compound & system & theory & remark & initial-state Ga 1s core-level binding energy shift relative to the Ga average in the defect-free film [eV] & initial-state Ga 1s core-level binding energy shift relative to the same atom in the defect-free structure [eV] \\
\hline
amorphous InGaZnO4 (cooled at 3 K/ps) & Ga atom (bonded to 4 O; 2.66 Å from the defect) at interstitial H (charge -1; as H on metal; nearest metals Zn at 1.7 Å, Zn at 1.9 Å, In at 2.2 Å, Ga at 2.7 Å and Ga at 3.1 Å) & r²SCAN & not checked against measurements; a learned potential made the glass; usually not the lowest form at this charge; includes a lasting rearrangement of the glass; without the cell's charged background, about 0.2 eV higher per unit of positive charge; with the core hole its sign may differ & 0.21 & -0.01 \\
amorphous Ga$_{2}$O$_{3}$ (a-Ga$_{2}$O$_{3}$) & Ga atom (bonded to 5 O; to 6 O without the defect; 2.08 Å from the defect) at an O vacancy (charge +2; the missing O was bonded to 4 Ga; nearest metals Ga at 1.9 Å, Ga at 2.1 Å, Ga at 2.4 Å, Ga at 2.6 Å and Ga at 3.1 Å) & r²SCAN & not checked against measurements; a learned potential made the glass; without the cell's charged background, about 0.2 eV higher per unit of positive charge; with the core hole its sign may differ & 0.00 & 0.14 \\